Calculations on MnK2Br4 (I4/mmm, tetragonal) with r²SCAN (remark: not the ground state) yield a total magnetic moment per atom of 0.71 μB per atom.
Calculations on Sb4MnSe8 (R-3m, rhombohedral) with PBEsol yield a total magnetic moment per atom of 0.30 μB per atom.
With r²SCAN, we obtain for Pd2Mn (Fmmm, orthorhombic) a total magnetic moment per atom of 0.00 μB per atom.
Calculations on Sr3Fe3Si2NbO14 (P321, trigonal) (two-up, one-down spin sequence) with PBEsol+U yield a total magnetic moment per atom of 0.22 μB per atom.